{"compound": "a single Zr adatom on Ru(0001)", "method": "r²SCAN+rVV10", "adatom–Ru bond length (shortest) at the most stable site [Å]": 2.50, "vertical adatom height in the most favourable adsorption site, referenced to the clean surface's outermost atom [Å]": 1.92, "Bader charge at the lowest-energy site [e]": 1.22, "abs(m_s) of the adatom from Hirshfeld partitioning, lowest-energy adsorption site [μ_B]": 0.00}